{"compound": "gaseous RuH(dmbd)Cl(CO)2", "system": "dmbd: 2,3-dimethylbutadiene", "method": "ωB97X-D3(BJ)", "remark": "a species has a lower, rearranged form", "electric dipole magnitude [D]": 6.65}
{"compound": "amorphous InGaZnO4 quenched at 3 K/ps", "system": "O atom (neighbours Ga at 1.78 Å (which has 4 O), Zn at 1.92 Å (4 O), Zn at 1.95 Å (5 O); 2.55 Å from the defect) at an O vacancy holding one H (charge -1; as H on metal; the missing O was bonded to 2 In, 1 Ga and 1 Zn; nearest metals Zn at 1.7 Å, Ga at 1.7 Å, In at 2.0 Å, In at 2.3 Å and Zn at 3.2 Å)", "method": "r2SCAN", "remark": "such values missed their lab check; a learned potential made the glass; it may ionize in a larger cell; metals trap two of the electrons, and in HSE06 such forms are almost never as stable as charge +1", "C_Q (e²qQ/h) of ¹⁷O [MHz]": -5.93, "electric-field-gradient (EFG) asymmetry η": 0.67}
{"compound": "the reaction CH3CH2I* → CH3CHI* + H* on Rh(111)", "method": "harmonic transition-state theory on optB88-vdW//rev-vdW-DF2", "remark": "the same calculation in rev-vdW-DF2 missed its lab check on barriers; only an estimate, as no saddle converged; further bonds break past the saddle", "log10 of the forward rate coefficient in s⁻¹ at 200 °C": -1.6, "log10 of the forward rate coefficient in s⁻¹ at 300 °C": 1.0, "log10 of the forward rate coefficient in s⁻¹ at 400 °C": 2.8, "log10 of the reaction probability per gas-surface collision at 300 °C": -4.0}
{"compound": "alpha-quartz SiO2", "space_group": "P3221", "system": "Bi on Si's site, in the growth that favours it most, with chemical potentials relative to the elements of -1.9 eV for Bi and -6.86 eV for Si", "method": "r2SCAN with HSE06 band edges + a polaron self-interaction correction", "remark": "not converged with the cell's size; not checked against measurements", "defect formation energy at the valence band maximum (q = 0) [eV]": 2.96}
{"compound": "Si-doped InAs (F-43m, 6.6×10²⁰ cm⁻³, 3.7% of As sites substituted)", "system": "periodically repeated neutral impurity, at the pure host's r2SCAN+rVV10 lattice constants, SOC not included", "method": "LAK on r2SCAN geometries", "remark": "the same calculation in HSE06 missed its lab check", "calculated bandgap shift of the undoped host with the same number of holes and a uniform compensating background [eV]": 0.005, "optical band gap widening (undoped host, same hole concentration, jellium background) [eV]": 0.387, "m*_opt (undoped host + jellium, same hole concentration) [mₑ]": 0.497, "unscreened plasma energy of the pristine host with as many holes and a uniform compensating background charge [eV]": 1.35}
{"compound": "SiF3 adspecies on the Si termination of tetragonal WSi2(112)", "method": "rev-vdW-DF2", "adsorbate net charge from Bader charge analysis [e]": -0.30, "adsorption-induced work function change at a coverage of one adsorbate per 1.24 nm² [eV]": 0.51, "highest harmonic vibrational frequency of the adsorbate [cm-1]": 897}
{"compound": "gaseous MoCl(NCMe)", "system": "name: (acetonitrile)chloromolybdenum", "method": "PBE0-D3(BJ)//ωB97X-D3(BJ)", "remark": "not checked against measurements", "anion VDE [eV]": 1.70}
{"compound": "Ru(PF2)2* → Ru(PF2)* + PF2* on Ru(0001)", "method": "harmonic transition-state theory on RPBE//rev-vdW-DF2", "remark": "the saddle has no imaginary mode on a rigid slab", "log10 of the forward rate coefficient in s⁻¹ at 200 °C": 9.4, "log10 of the forward rate coefficient in s⁻¹ at 300 °C": 9.9, "log10 of the forward rate coefficient in s⁻¹ at 400 °C": 10.3, "base-10 logarithm of the per-site reverse rate constant in s⁻¹ at 300 °C and unit coverages": 11.1}
{"compound": "O_i in a-In-Ga-Zn-O (In:Ga:Zn = 5:1:3)", "system": "at a site where it rests at charge 0 as a peroxide ion, with O bonded to Zn at 2.02 Å, Zn at 2.03 Å, In at 2.40 Å, and O bonded to In at 2.13 Å, In at 2.14 Å, Fermi level at the conduction band minimum, against ½O2", "method": "HSE06", "remark": "a learned potential made the glass; not checked against measurements, and a related check on crystals missed; one site in one model", "formation energy at charge 0 [eV]": 0.89}
{"compound": "bare W(110) slab", "system": "pentakis(dimethylamido)tantalum adsorbed on a full inhibitor layer of butanethiol (bound by BuSH → C4H9* + S* + ½ H2; 2.7 per nm²), 1.48 nm² of surface per supercell", "method": "transition-state theory on optB88-vdW//r2SCAN+rVV10", "remark": "not checked against measurements; with estimated vibrations", "Arrhenius activation energy of molecular desorption at 250 °C [eV]": 1.05, "log10 of the rate coefficient for molecular desorption in s⁻¹ at 150 °C": 7.1, "log10 of the rate coefficient for molecular desorption in s⁻¹ at 250 °C": 9.5, "log10 of the rate coefficient for molecular desorption in s⁻¹ at 350 °C": 11.1}
{"compound": "monoclinic P21/c ZrO2 with 12.5% cation-site Ga doping and 3.12% of O sites vacant for charge compensation", "system": "in-plane lattice fixed to the polar phase's (001) plane at +2% biaxial strain, most stable orientation of this phase, one Zr28Ga4O62 special quasirandom structure", "method": "r2SCAN+rVV10", "remark": "not checked against measurements", "average low-frequency dielectric constant at constant strain": 20.4, "static relative permittivity perpendicular to the film, strain fixed, long and twofold axes in-plane": 22.6, "orientationally averaged ε_∞": 4.76, "smallest principal static relative permittivity, strain-clamped": 16.8, "median principal value of the static relative permittivity tensor, constant strain": 21.7, "largest principal low-frequency dielectric constant, clamped (fixed strain)": 22.8}
{"compound": "HF-adsorbed anatase TiO2(101) (1.7 HF/nm², initially bare)", "system": "reaction HF(g) → HF(surface, split or whole), periodic surface cell, 1.16 nm² in area", "method": "rev-vdW-DF2//r2SCAN+rVV10", "remark": "not checked against measurements", "integral reaction energy at this coverage, averaged from zero coverage [eV]": -1.13, "ΔE_r averaged over the coverage interval starting at 0.9 nm⁻² and ending at this coverage [eV]": -1.22}
{"compound": "gas-phase reaction Ru(PF3)5 → Ru(PF3)4 + PF3", "method": "r2SCAN+rVV10//PBE0-D3(BJ)", "remark": "the same calculation in ωB97M-V missed its lab check", "ΔH_r(T = 298 K) [kJ/mol]": 186.7}
{"compound": "cation-anion co-doped m-Hf0.5Zr0.5O2 (P21/c), Ga on 3.12% of cation sites, F on 1.56% of anion sites", "system": "unstressed, disorder represented by a single Zr16Hf15GaO63F quasirandom cell", "method": "LDA", "remark": "not checked against measurements", "energy relative to the polar orthorhombic Pca2_1 phase [meV per formula unit]": -42.3}
{"compound": "clean Si(001)-2×1", "system": "band of the antisymmetric deformation of GeH3 bonded to Ge (2 modes per cell) at the reacting site after the step GeH4(g) → GeH3* + H* (at neighbouring atoms of two dimers in one row (bare Ge and bare Ge)), 2.4 nm² cell", "method": "PBEsol", "remark": "not checked against measurements; the product may have lower forms; rough, from few k-points", "total in-plane IR intensity per cell (both components added) [km/mol]": 100}
{"compound": "ligand substitution [Co(H2O)6]²⁺ + C2H3N4⁻ ⇄ [Co(C2H3N4)(H2O)5]⁺ + H2O in aqueous medium", "system": "ligand, in any protonation state: 3-amino-1,2,4-triazole", "method": "r2SCAN-D4/SMD//B3LYP-D4 with no outer waters", "remark": "the same calculation in ωB97M-V/SMD missed its lab check; the method's mean absolute error on like measurements is 8.8 log units", "common logarithm of the equilibrium binding constant at 25 °C": 10.9}
{"compound": "amorphous Si36F8O68 representing fluorosilicate glass (SiOF) with 7 at.% F", "system": "reaction Si-F + HBr → Si-Br + HF of one molecule with one Si-F bond, one bond (1.58 Å) selected as representative, nearest neighbors of the attacked Si: F 1.58 Å, O 1.60 Å, O 1.60 Å, O 1.63 Å, leaving F bonded to 1 Si", "method": "PBE0-D3(BJ) on r2SCAN+rVV10 geometries", "remark": "not checked against measurements; the glass is a bond-switching model", "pre-reactive complex energy relative to the separated reactants (free molecule and empty glass) [eV]": -0.11}
{"compound": "a-HfO2 with a surface OH coverage of 6.7 per nm²", "system": "reaction O-H* + HfCp2Me2 → O-Hf(C5H5)2Me* + CH4 (HfCp2Me2 = bis(cyclopentadienyl)dimethylhafnium) at a full inhibitor layer of acetic acid (bound by AcOH + OH* → C2H3O2* + H2O; 6.7 per nm²), less one molecule per cell,, 1.19 nm² supercell, gas pressure 10 Pa", "method": "transition-state theory on HSE06-D3(BJ)//r2SCAN+rVV10", "remark": "not checked against measurements; a surface atom is drawn up, over an unknown barrier; one patch of a glass that a learned potential made; with estimated vibrations", "Arrhenius activation energy for desorption of the gaseous product at 250 °C [eV]": 0.13, "lg(k_des/s⁻¹) for gaseous product desorption, T = 250 °C": 11.7}
{"compound": "Rh2Si (rhodium silicide)", "space_group": "Pnma", "system": "off-stoichiometric, +0.2 at.% Si", "method": "r2SCAN + transition-state theory with r2SCAN vibrations", "remark": "this method missed its lab check on diffusion in compounds; a lower path may exist", "Arrhenius activation energy of the a-axis net-transport diffusion coefficient (not the tracer one) of Rh at 300 °C [eV]": 1.59, "log10 D_Rh (cm²/s) at 100 °C, ∥ a, net transport, not tracer": -26.2, "log10 D_Rh (cm²/s) at 300 °C, ∥ a, net transport, not tracer": -18.7, "log10 D_Rh (cm²/s) at 400 °C, ∥ a, net transport, not tracer": -16.6, "a-axis diffusion prefactor D_0 for net transport of rhodium, not tracer [cm²/s]": 2e-05, "a-axis diffusion activation volume of Rh for net transport, not tracer diffusion [atomic volumes]": 0.84}
{"compound": "Al-Ca compound Al2Ca", "space_group": "Fd-3m", "system": "substitutional Ca on the Al sublattice paired with a single Al vacancy", "method": "PBEsol", "remark": "not checked against measurements", "E_bind for Al vacancy and Ca on Al's site (positive = bound) [eV]": 0.31}
{"compound": "gas-phase reaction Te(OiPr)2 + H2O → Te(OH)(OiPr) + iPrOH", "method": "PBE0-D3(BJ)", "size of the imaginary frequency along the reaction coordinate at the transition state [cm-1]": 183, "r‡(O···H), breaking [Å]": 1.441, "r‡(Te···O), breaking [Å]": 2.189, "interatomic distance between oxygen and hydrogen in the transition state, for the bond that forms [Å]": 1.050, "interatomic distance between tellurium and oxygen in the transition state, for the bond that forms [Å]": 2.218}
{"compound": "stepped 4H-SiC(000-1) (bilayer steps, H-covered)", "system": "band of the Si-H stretch of SiH bonded to three C (2 modes per cell) at the reacting site before the step H* + H* → H2(g) (at two neighbouring atoms of a step's edge (Si-H and Si-H); with very narrow terraces), computational cell 2.6 nm² in area", "method": "PBEsol", "remark": "not checked against measurements; rough, from few k-points", "total in-plane IR intensity per cell (both components added) [km/mol]": 500}
{"compound": "gaseous TaOBr", "system": "name: bromooxotantalum", "method": "binary-encounter-Bethe (BEB) theory on Hartree-Fock orbitals with an ωB97M-V threshold", "remark": "not checked against measurements; Hartree-Fock's electronic state may differ from DFT's; a ground state's spin is unsure", "10 eV total electron ionisation (EI) cross-section [Å²]": 0.280, "12 eV total electron ionisation (EI) cross-section [Å²]": 0.714, "15 eV total electron ionisation (EI) cross-section [Å²]": 2.13, "20 eV total electron ionisation (EI) cross-section [Å²]": 4.59, "30 eV total electron ionisation (EI) cross-section [Å²]": 7.44, "50 eV total electron ionisation (EI) cross-section [Å²]": 9.45}
{"compound": "C2H6 on the mixed cobalt/silicon-terminated CoSi2 (110) surface", "method": "optB88-vdW//rev-vdW-DF2", "remark": "the same calculation in rev-vdW-DF2 missed its lab check on binding energies", "harmonic Gibbs free energy of adsorption at 10 Pa and 200 °C [eV]": 0.65, "harmonic Gibbs free energy of adsorption at 10 Pa and 300 °C [eV]": 0.84, "harmonic Gibbs free energy of adsorption at 10 Pa and 400 °C [eV]": 1.03}